Simulation summary

[DFT-HSE06] Zn3CdS2Se2 [No. 6], neutral zinc on the cadmium site, 32-site supercell: calculated largest eigenvalue gap in the neighborhood of the Fermi level = 2.389 eV, calculated electronic gap between occupied and empty levels = 2.389 eV
[r2SCAN-L] Mg-Pt-Ni-Al compound MgPtNiAl [No. 216], (110) facet, d_slab = 12.8 Å (remark: doubtful: it includes the strain energy of another functional's geometry): γ_surf = 1.23 J m⁻²